Relaxed structures from a DFT study of Mg on Al's site at the Al core of the 90° Shockley partial in AlAs (F-43m)

They can include metastable forms and reference structures, such as a clean host or a free molecule. Learned potentials proposed many of the starting structures, and made any amorphous part.

The defect in the dipole's cell (Al287As288Mg, charge +3), relaxed in r2SCAN:
576
Lattice="19.6482 -19.728 0.0167 22.0094 19.728 -0.0284 0 0 16.0645" pbc="T T T"
As 20.437 -16.856 0.024
Al 22.718 -16.002 0.03
As 15.683 -13.575 0.018
As 22.625 -13.548 0.019
Al 18.005 -12.746 0.016
Al 24.899 -12.664 0.015
As 10.992 -10.286 0.028
As 24.892 -10.222 0.004
Al 13.331 -9.466 0.008
Al 20.3 -9.454 0.004
Al 29.545 -6.199 0.016
Al 8.683 -6.076 0.023
As 29.614 -3.735 0.01
As 8.694 -3.565 0.022
Al 3.852 -2.866 0.027
Al 1.132 0.423 0.034
As 35.478 2.821 0.013
As 7.576 3.048 0.005
Al 37.804 3.693 -0.006
As 16.691 6.129 -0.006
As 30.644 6.11 0.039
As 23.625 6.18 -0.009
Al 19.003 6.968 -0.011
Al 25.961 7 0.002
Al 32.985 6.952 0.008
As 12.156 9.441 -0.011
As 19.053 9.425 0
As 26.015 9.47 0
Al 14.462 10.227 0.024
Al 21.359 10.27 -0.007
Al 28.348 10.3 0.016
As 21.338 12.734 -0.008
As 28.36 12.787 0.001
Al 16.735 13.482 -0.006
Al 23.648 13.563 -0.008
As 23.55 16.028 -0.015
Al 18.906 16.824 -0.02
As 3.498 -0.41 0.107
Al 7.686 0.654 0.071
Al 30.627 3.628 0.097
As 14.441 12.669 0.07
Al 31.934 -3.016 0.228
As 32.49 -0.61 0.746
As 34.793 -0.622 1.751
As 12.288 -3.653 1.933
As 28.845 -0.466 1.931
As 14.996 -0.413 1.865
As 22.011 -0.412 1.947
Al 17.364 0.407 1.925
Al 24.363 0.437 1.913
As 16.986 -16.854 2.022
Al 19.293 -16.017 2.032
As 19.174 -13.563 2.024
As 26.05 -13.463 2.017
Al 14.478 -12.787 2.026
Al 21.477 -12.729 2.028
As 14.481 -10.307 2.021
As 21.451 -10.273 2.012
As 28.329 -10.225 2
Al 16.815 -9.473 2.014
Al 30.652 -9.497 2.006
Al 9.829 -9.424 2.037
Al 23.751 -9.428 2.015
As 30.65 -7.07 2.01
As 16.867 -7.003 2.003
As 23.79 -6.975 2.001
As 9.855 -6.925 2.031
Al 19.202 -6.176 1.999
Al 26.097 -6.161 2.002
Al 12.212 -6.129 1.981
As 19.337 -3.713 1.988
As 26.197 -3.703 1.989
As 5.106 -3.643 2.032
Al 35.166 -3.052 2.017
Al 14.677 -2.864 1.964
Al 21.674 -2.863 1.982
Al 28.507 -2.923 2.008
Al 39.349 0.426 1.981
Mg 10.448 0.511 2.039
As 4.218 2.893 2.023
As 17.696 2.85 1.972
As 24.672 2.884 1.978
As 10.852 3.025 2.024
Al 34.197 3.572 2.023
Al 20.022 3.698 1.977
Al 27.046 3.684 1.994
Al 6.441 3.838 2.036
Al 13.146 3.755 1.987
As 34.147 6.067 2.007
As 13.266 6.195 1.996
As 20.151 6.155 1.993
As 27.129 6.152 2.004
Al 15.575 6.974 2
Al 22.469 7 1.996
Al 29.478 6.954 2.049
Al 8.696 7.076 1.975
As 15.608 9.418 2.023
As 29.514 9.443 2.023
As 22.524 9.464 2.001
Al 17.907 10.245 2.006
Al 24.846 10.295 2.005
As 17.881 12.7 2.011
As 24.842 12.767 2.001
Al 20.172 13.543 2
Al 27.168 13.603 2.008
As 20.066 16.003 1.989
Al 22.354 16.845 1.991
As 22.034 19.302 2.007
Al 32.945 -6.3 2.119
Al 7.453 -2.812 2.054
Al 4.685 0.472 2.082
As 7.21 -0.318 2.23
As 31.76 2.781 2.152
As 32.904 -3.867 2.265
Al 31.079 0.412 2.472
As 18.512 -0.428 3.938
As 38.141 -0.431 3.927
Al 14.017 0.42 3.924
Al 27.694 0.421 3.887
Al 35.755 0.409 3.889
As 20.45 -16.857 4.039
As 15.68 -13.584 4.029
As 22.627 -13.558 4.037
Al 18.002 -12.752 4.029
Al 24.908 -12.701 4.044
As 10.991 -10.293 4.039
As 17.983 -10.29 4.019
As 24.879 -10.259 4.024
Al 20.301 -9.459 4.019
Al 27.179 -9.457 4.015
Al 13.323 -9.447 4.024
As 13.356 -6.959 4.013
As 20.348 -6.997 4.005
As 27.186 -7.025 4.011
Al 29.506 -6.325 4.018
Al 15.709 -6.163 4.004
Al 22.661 -6.155 4.006
Al 8.694 -6.056 4.046
As 29.498 -3.908 4
As 36.304 -3.775 4.046
As 15.818 -3.688 3.99
As 22.788 -3.696 3.992
Al 3.844 -2.875 4.033
Al 11.205 -2.861 4.007
Al 18.194 -2.881 3.989
Al 25.105 -2.865 3.992
As 11.787 -0.505 3.954
As 25.386 -0.41 3.959
Al 1.179 0.426 4.015
Al 20.877 0.423 3.956
As 28.199 2.843 4.024
As 35.456 2.849 4.011
As 14.291 2.866 3.96
As 21.163 2.873 3.982
Al 16.596 3.695 3.98
Al 23.507 3.712 3.984
Al 37.8 3.685 3.994
Al 9.799 3.941 3.996
As 16.705 6.146 4.004
As 23.627 6.174 3.999
As 9.822 6.349 4.004
Al 32.986 6.942 4.021
Al 12.145 7.044 3.993
Al 19.015 6.975 4
Al 25.963 6.997 4.008
As 19.056 9.429 4.009
As 12.154 9.473 4.01
As 26.018 9.47 4.011
Al 14.471 10.217 4.037
Al 21.361 10.272 4.009
Al 28.351 10.304 4.024
As 21.337 12.733 4.006
As 28.369 12.795 4.015
Al 16.737 13.498 4.027
Al 23.646 13.561 4.006
As 23.544 16.024 3.996
Al 18.903 16.845 3.987
Al 22.735 -16.01 4.061
As 8.733 -3.532 4.064
As 3.541 -0.412 4.054
As 7.534 3.072 4.051
Al 30.614 3.621 4.149
As 30.639 6.103 4.082
As 14.461 12.649 4.085
Al 31.711 -3.039 4.266
Al 8.065 0.712 4.402
As 31.189 -0.622 4.8
Al 10.411 0.688 5.5
As 28.873 -0.611 5.769
As 34.82 -0.487 5.927
As 15.099 -0.447 5.948
Al 39.331 0.413 5.942
Al 13.215 3.782 5.93
As 16.966 -16.866 6.032
Al 19.281 -16.032 6.045
As 19.166 -13.575 6.039
Al 14.513 -12.75 6.038
Al 21.47 -12.739 6.043
As 14.498 -10.282 6.027
As 21.444 -10.282 6.03
As 28.327 -10.215 6.035
Al 16.828 -9.462 6.024
Al 30.65 -9.484 6.04
Al 9.828 -9.438 6.049
Al 23.743 -9.439 6.029
As 16.876 -6.995 6.006
As 23.776 -6.989 6.018
As 30.65 -7.05 6.047
Al 19.209 -6.171 6.01
Al 26.084 -6.191 6.019
Al 12.204 -6.142 6.048
As 5.038 -3.704 6.042
As 19.344 -3.708 5.991
As 26.16 -3.743 6.01
Al 28.473 -3.03 5.997
Al 14.677 -2.903 6.026
Al 21.679 -2.86 5.998
Al 35.143 -2.949 6.035
Al 7.353 -2.847 6.049
As 21.986 -0.408 5.977
Al 17.469 0.411 5.977
Al 24.322 0.448 5.978
As 17.713 2.862 5.992
As 24.649 2.893 6.001
As 10.932 3.033 5.959
Al 20.043 3.703 5.996
Al 27.012 3.704 6.008
As 34.194 6.146 6.028
As 13.281 6.213 5.993
As 20.156 6.158 6.008
As 27.117 6.166 6.023
Al 15.59 6.989 6.01
Al 22.475 6.993 6.009
Al 8.681 7.086 6.019
As 15.613 9.428 6.044
As 22.517 9.453 6.016
As 29.506 9.451 6.039
Al 17.916 10.242 6.019
Al 24.838 10.275 6.019
As 17.893 12.69 6.023
As 24.816 12.739 6.015
Al 20.178 13.552 6.013
Al 27.137 13.561 6.019
As 20.068 16.015 5.997
Al 22.359 16.854 6.004
As 22.053 19.313 5.985
As 26.048 -13.486 6.067
As 9.849 -6.941 6.051
Al 32.954 -6.293 6.104
As 12.272 -3.659 6.073
Al 4.543 0.433 6.122
As 4.213 2.881 6.059
Al 34.275 3.683 6.053
Al 6.454 3.803 6.078
Al 29.464 6.971 6.065
As 32.922 -3.855 6.193
As 6.842 -0.426 6.19
As 31.939 2.828 6.173
Al 32.603 0.452 6.487
As 10.483 -0.357 7.827
As 25.537 -0.403 7.929
Al 27.929 0.427 7.902
Al 35.981 0.389 7.887
As 15.682 -13.58 8.047
Al 18.004 -12.749 8.047
As 17.982 -10.286 8.035
As 24.891 -10.228 8.041
Al 13.331 -9.477 8.043
Al 20.3 -9.454 8.035
Al 27.193 -9.409 8.037
As 13.384 -7.004 8.029
As 20.348 -6.991 8.021
As 27.228 -6.964 8.033
Al 15.729 -6.193 8.021
Al 29.545 -6.2 8.049
Al 22.662 -6.148 8.023
As 36.298 -3.799 8.023
As 15.867 -3.725 8.003
As 22.796 -3.685 8.009
As 29.614 -3.735 8.043
Al 18.227 -2.891 8.006
Al 10.9 -2.835 7.991
Al 25.117 -2.849 8.01
As 18.562 -0.439 7.986
As 38.293 -0.441 7.981
Al 20.891 0.427 7.99
Al 14.45 0.644 7.96
As 35.476 2.819 8.044
As 7.618 2.895 8.044
As 21.17 2.877 8.007
As 28.226 2.864 7.996
As 14.297 3.019 7.996
Al 16.656 3.747 8.006
Al 23.508 3.72 8.012
Al 37.803 3.689 8.024
Al 9.831 3.846 7.963
As 16.721 6.183 8.023
As 23.622 6.176 8.023
As 9.836 6.268 8.008
Al 32.984 6.948 8.04
Al 12.149 7.011 8.005
Al 19.034 6.993 8.02
Al 25.957 6.989 8.033
As 12.157 9.44 8.021
As 19.061 9.444 8.031
As 26.002 9.455 8.032
Al 21.366 10.278 8.025
Al 28.332 10.273 8.048
As 21.336 12.738 8.024
As 28.32 12.748 8.035
Al 16.736 13.483 8.026
Al 23.645 13.562 8.025
As 23.539 16.024 8.017
Al 18.908 16.824 8.011
As 20.436 -16.859 8.058
Al 22.721 -16.012 8.072
As 22.624 -13.554 8.054
Al 24.9 -12.672 8.056
As 10.99 -10.291 8.061
Al 8.634 -6.138 8.058
As 8.566 -3.659 8.068
Al 3.837 -2.869 8.06
As 3.485 -0.417 8.138
Al 1.131 0.418 8.064
Al 8.031 0.445 8.138
Al 30.625 3.627 8.129
As 30.642 6.107 8.071
Al 14.463 10.228 8.054
As 14.442 12.67 8.102
Al 31.935 -3.016 8.26
As 32.491 -0.61 8.779
As 34.795 -0.623 9.783
As 12.266 -3.638 9.931
Al 24.365 0.438 9.95
Al 11.01 0.678 9.904
As 26.054 -13.508 10.042
As 14.486 -10.319 10.05
As 21.449 -10.272 10.043
As 28.328 -10.234 10.034
Al 16.819 -9.481 10.044
Al 30.651 -9.503 10.039
Al 23.747 -9.424 10.043
As 30.65 -7.074 10.042
As 16.876 -7.01 10.034
As 23.788 -6.97 10.032
Al 19.207 -6.178 10.03
Al 26.095 -6.156 10.035
Al 12.201 -6.134 10.002
As 19.348 -3.712 10.019
As 26.196 -3.699 10.022
Al 35.166 -3.054 10.049
Al 14.684 -2.901 9.977
Al 21.683 -2.86 10.015
Al 28.507 -2.923 10.04
As 28.843 -0.465 9.963
As 15.117 -0.441 9.984
As 22.012 -0.408 9.99
Al 17.485 0.417 9.993
Al 39.345 0.423 10.012
As 17.72 2.867 10.015
As 24.671 2.885 10.013
As 10.893 3.061 10.027
Al 20.047 3.707 10.017
Al 27.045 3.683 10.028
Al 6.473 3.777 10.029
As 34.145 6.064 10.039
As 13.273 6.218 10.028
As 20.159 6.161 10.029
As 27.128 6.15 10.038
Al 15.591 6.987 10.039
Al 22.476 7.001 10.031
Al 8.683 7.066 10.007
As 22.521 9.462 10.035
Al 17.91 10.25 10.041
Al 24.842 10.288 10.039
As 17.88 12.702 10.045
As 24.828 12.756 10.036
Al 20.172 13.543 10.034
Al 27.149 13.588 10.044
As 20.062 16.002 10.023
Al 22.35 16.844 10.025
As 22.027 19.299 10.036
As 16.982 -16.857 10.054
Al 19.287 -16.019 10.062
As 19.17 -13.565 10.056
Al 14.479 -12.796 10.057
Al 21.472 -12.729 10.056
Al 9.828 -9.433 10.072
As 9.847 -6.934 10.063
As 5.066 -3.666 10.071
Al 7.388 -2.798 10.107
Al 4.689 0.442 10.115
As 4.227 2.875 10.054
Al 34.196 3.569 10.055
Al 13.22 3.791 10.058
Al 29.477 6.95 10.084
As 15.609 9.426 10.057
As 29.511 9.437 10.057
Al 32.945 -6.303 10.152
As 31.758 2.78 10.185
As 32.904 -3.869 10.297
As 7.108 -0.331 10.267
Al 31.078 0.411 10.504
As 11.811 -0.453 11.855
Al 27.694 0.422 11.922
Al 35.755 0.408 11.922
Al 24.904 -12.703 12.05
As 24.877 -10.26 12.046
Al 13.326 -9.457 12.047
Al 27.177 -9.457 12.043
As 13.365 -6.972 12.021
As 20.349 -6.997 12.039
As 27.185 -7.025 12.041
Al 29.505 -6.326 12.05
Al 15.716 -6.17 12.03
Al 22.66 -6.153 12.039
As 29.498 -3.909 12.032
As 15.833 -3.695 12.006
As 22.788 -3.694 12.027
Al 11.19 -2.863 11.997
Al 18.205 -2.883 12.017
Al 25.105 -2.863 12.027
As 18.524 -0.429 12.03
As 25.386 -0.409 11.996
As 38.14 -0.432 11.962
Al 14.084 0.441 12.009
Al 20.887 0.424 12.009
As 35.454 2.847 12.044
As 14.303 2.883 12.028
As 21.166 2.875 12.028
Al 16.615 3.703 12.03
Al 23.509 3.713 12.023
Al 37.798 3.683 12.027
As 16.708 6.151 12.043
As 23.628 6.175 12.036
As 9.83 6.314 12.016
Al 12.147 7.039 12.039
Al 19.019 6.978 12.037
Al 25.964 6.998 12.043
As 19.056 9.43 12.044
As 12.151 9.467 12.043
As 26.019 9.471 12.045
Al 21.361 10.271 12.044
As 21.334 12.731 12.042
As 28.369 12.797 12.048
Al 23.642 13.558 12.042
As 23.535 16.019 12.036
Al 18.901 16.844 12.022
As 20.445 -16.857 12.068
Al 22.73 -16.011 12.072
As 15.679 -13.586 12.063
As 22.622 -13.559 12.063
Al 18.001 -12.753 12.061
As 10.992 -10.296 12.073
As 17.983 -10.291 12.053
Al 20.3 -9.458 12.05
Al 8.694 -6.052 12.078
As 36.302 -3.777 12.08
As 8.725 -3.522 12.087
Al 3.831 -2.875 12.073
As 3.506 -0.417 12.081
Al 1.159 0.423 12.05
As 28.198 2.844 12.059
As 7.543 3.019 12.069
Al 9.788 3.902 12.076
As 30.639 6.103 12.116
Al 32.986 6.94 12.055
Al 14.47 10.214 12.075
Al 28.352 10.305 12.057
As 14.459 12.645 12.119
Al 16.736 13.496 12.062
Al 30.614 3.621 12.183
Al 31.711 -3.04 12.298
Al 8.112 0.648 12.38
As 31.19 -0.622 12.831
Al 10.434 0.63 13.559
As 28.874 -0.612 13.801
As 16.875 -6.993 14.04
As 23.776 -6.99 14.048
Al 12.222 -6.152 14.046
Al 19.207 -6.171 14.043
As 12.319 -3.678 14.028
As 19.34 -3.709 14.028
As 26.159 -3.744 14.043
Al 28.472 -3.031 14.029
Al 14.702 -2.88 14.031
Al 21.676 -2.862 14.034
As 34.82 -0.487 13.961
As 21.989 -0.41 14.026
Al 17.39 0.407 14.046
Al 24.323 0.448 14.017
Al 39.326 0.413 13.979
As 17.696 2.852 14.043
As 24.651 2.894 14.039
As 10.919 3.003 14.009
Al 20.026 3.697 14.039
Al 27.014 3.706 14.043
Al 13.204 3.769 14.026
As 13.274 6.203 14.033
As 20.15 6.153 14.046
Al 22.47 6.992 14.046
Al 8.688 7.077 14.036
As 24.824 12.744 14.05
Al 20.175 13.55 14.048
As 20.065 16.014 14.033
Al 22.356 16.853 14.04
As 22.045 19.313 14.026
As 16.965 -16.865 14.066
Al 19.279 -16.03 14.074
As 19.165 -13.573 14.072
As 26.042 -13.464 14.076
Al 14.514 -12.748 14.071
Al 21.469 -12.738 14.071
As 14.498 -10.279 14.059
As 21.443 -10.282 14.061
As 28.329 -10.222 14.056
Al 16.828 -9.459 14.057
Al 30.65 -9.484 14.074
Al 9.831 -9.43 14.083
Al 23.742 -9.441 14.055
As 30.649 -7.05 14.079
As 9.861 -6.93 14.078
Al 32.954 -6.294 14.138
Al 26.083 -6.191 14.051
As 5.059 -3.692 14.076
Al 35.142 -2.949 14.069
Al 7.385 -2.845 14.105
As 15.024 -0.425 14.066
Al 4.508 0.439 14.13
As 4.203 2.888 14.078
Al 34.275 3.683 14.087
Al 6.432 3.834 14.051
As 34.195 6.147 14.062
As 27.119 6.169 14.057
Al 15.583 6.979 14.056
Al 29.466 6.976 14.1
As 15.61 9.42 14.08
As 22.519 9.453 14.05
As 29.509 9.458 14.072
Al 17.913 10.237 14.055
Al 24.841 10.279 14.053
As 17.891 12.686 14.058
Al 27.147 13.571 14.054
As 32.921 -3.856 14.226
As 6.827 -0.42 14.184
As 31.94 2.828 14.206
Al 32.603 0.452 14.519
As 11.211 -0.319 15.762
Al 27.932 0.426 15.934
Al 35.98 0.391 15.922
As 15.851 -3.714 16.039
As 22.793 -3.69 16.043
Al 18.208 -2.891 16.039
Al 25.115 -2.851 16.043
Al 11.099 -2.776 15.984
As 18.532 -0.44 16.026
As 25.541 -0.406 15.963
As 38.291 -0.44 16.018
Al 13.712 0.443 15.974
Al 20.864 0.424 16.026
As 14.219 2.867 16.041
As 21.165 2.874 16.042
As 28.228 2.864 16.029
Al 16.553 3.673 16.044
Al 23.504 3.722 16.046
As 9.83 6.275 16.029
Al 12.147 7.011 16.048
As 17.981 -10.283 16.069
Al 27.197 -9.412 16.063
As 13.381 -6.992 16.055
As 20.345 -6.992 16.056
As 27.229 -6.967 16.062
Al 15.725 -6.178 16.052
Al 22.661 -6.153 16.056
As 36.297 -3.799 16.056
Al 9.873 3.85 16.052
